DFT results

At the DD-r²SCAN level, interstitial H next to interstitial O in zinc-blende SiGe in F-43m (an ordered alloy, net spin 0 μB at charge +1 and 1 μB at charge 0, in a metastable form at charge +1) (remark: one charge is never the lowest (negative U); the carrier moves to other atoms on the way, and a lower barrier may exist; one vibration describes it poorly; such barriers missed their lab check, and real ones can be far lower) shows a classical h⁺ capture barrier (CCD curve crossing, q$_{initial}$ = 0) of 0.05 eV.
At the LC-ωPBE-D3(BJ)/SMD//B3LYP-D4 level, NH$_{3}$ attack on a Si(OSiH$_{3}$)$_{3}$-OH cluster representing SiO$_{2}$ with Si–O bond rupture in aqueous medium (3 further explicit waters, etchant at 1 mol/L, associative path) (remark: this method missed its lab check; the change with temperature is unreliable) shows a log10 of the Eyring rate constant per bond (s⁻¹) at 80 °C and 1 M etchant of -8.8.
According to DFT-r2SCAN, the complex formed by a Si-on-Y substitution and a N-on-O substitution (SiY–NO) in bixbyite yttrium oxide (charge 0, C1 symmetry, local vibrational mode: the 3rd highest of 4) has an angle between ⟨110⟩ and the displacement of the defect Si atom of 8 °.
According to r²SCAN+rVV10, a C atom (bonded to 3 H and C; 2.8 Å above the adsorbate-free surface's top heavy atom; one of 2 alike) of intact adsorbed Mo(NtBu)2(NMe2)2 on O-precovered Ru(0001) (0.25 ML, hcp sites, 2×2) (coverage 0.57 per nm²) has a bond distance R(C–H) of 1.09 angstrom and a r(C-C) of 1.53 angstrom.
At the rev-vdW-DF2 level, the band of the Si-H stretch of SiH3 bonded to Si (one mode per cell) at the reacting site after the step Si2H6(g) → Si2H5* + H* (at two neighbouring top atoms (bare Si and bare Si)) on otherwise hydrogen-covered silicon (111) face (1.2 nm² cell) (remark: not checked against measurements; the product may have lower forms) shows a per-cell infrared absorption intensity for light polarized normal to the surface of 28 km/mol.
According to DFT-r2SCAN, a C interstitial (C$_{\mathrm{i}}$) in cubic gold (Au) in Fm$\bar{3}$m (most stable site, C next to 4 Au) has a d$_{min}$(C-Au) of 2.03 angstrom and a separation of the carbon atom from the closest ideal C-neighboring gold lattice site of 1.78 angstrom.
According to DFT-r2SCAN, an O atom (bonded to 4 In; 3.64 Å from the defect) at an O vacancy (charge 0; the missing O was bonded to 4 In; nearest metals In at 1.9 Å, In at 2.1 Å, In at 2.3 Å, In at 2.8 Å and In at 3.9 Å) in amorphous form of In$_{2}$O$_{3}$ (remark: not checked against measurements; a learned potential made the glass; the structure isn't a minimum in HSE06; it may ionize in a larger cell; with the core hole its sign may differ) has an initial-state O 1s core-level binding energy shift relative to the O average in the defect-free film of -0.38 eV and an initial-state contribution to the O 1s binding energy shift, referenced to the same atom with no defect present of -0.22 eV.
At the PW6B95-D3(BJ)//ωB97X-D3(BJ) level, the reactant complex (RC) for the ligand-exchange reaction MoO(CH$_{3}$)$_{2}$Cl$_{2}$ + Al(CH$_{3}$)$_{3}$ → MoO(CH$_{3}$)$_{3}$Cl + Al(CH$_{3}$)$_{2}$Cl in the gas phase (singlet) (remark: not checked against measurements) shows an enthalpy at 298 K with respect to the infinitely separated reactants of -36.7 kJ/mol.
According to DFT-HSE06, a Mo-on-Mg substitution (MoMg) in cubic ordered Mg$_{0.125}$Zn$_{0.875}$Se in F$\bar{4}$3m (an ordered alloy) has a ZPL of the conduction-band-to-defect transition (initial charge state +2) of 1.54 eV, a Franck–Condon shift for electron capture at charge +2 of 0.41 eV, an average phonon energy for electron capture in charge state +2 of 23 meV, a lower bound on the Huang–Rhys factor S for electron capture in charge state +2 of 17.7, a classical barrier for electron capture by multiphonon emission at a center of charge +2 of 0.78 eV and a photoluminescence peak energy for radiative recombination of a conduction-band electron with the defect in charge state +2 of 1.13 eV.
At the r²SCAN+rVV10 with HSE06 band edges + a hydrogenic model with r²SCAN's band mass level, a K-on-Pb substitution (KPb) in rock-salt lead sulfide (in the growth that favours it most, with chemical potentials relative to the elements of -1.98 eV for K and -1.04 eV for Pb) (remark: not checked against measurements) shows a ΔE$_{f}$(q = 0) with the Fermi energy at the VBM of -0.08 eV.
According to r²SCAN+rVV10//rev-vdW-DF2, CuCl adsorbed on Al/Cu-terminated η2-CuAl(001) (axes b < c < a) (remark: the same calculation in rev-vdW-DF2 missed its lab check on binding energies) has a Gibbs free energy change on adsorption (harmonic) at 200 °C and 10 Pa of -2.67 eV, a Gibbs free energy change on adsorption (harmonic) at 300 °C and 10 Pa of -2.43 eV and a Gibbs free energy change on adsorption (harmonic) at 400 °C and 10 Pa of -2.19 eV.
According to rev-vdW-DF2, AlH(CH3) adsorbed on Al-terminated RuAl(100) precovered with 14.9 Al per nm² (1.07 nm² cell) (remark: the layer is metastable) has a Δφ on adsorption of -0.20 eV and a highest harmonic vibrational frequency of the adsorbate of 3017 cm⁻¹.